Computed values

formula, space group, case, theory, remark, result
ordered Hf0.5Zr0.5O2, P21, "interstitial nitrogen atom (N_i), chemically ordered alloy", r2SCAN meta-GGA, -, Bader charge of the N atom (defect charge +2) 0.10 e
zeta-niobium(V) oxide, -, interstitial nitrogen atom (N_i), r2SCAN meta-GGA, this charge state isn't settled, Bader charge of the N atom (defect charge +3) 0.60 e; Bader charge of the N atom (defect charge 0) -0.42 e; Bader charge of the N atom (defect charge -1) -0.64 e; Bader charge of the N atom (defect charge -3) -1.36 e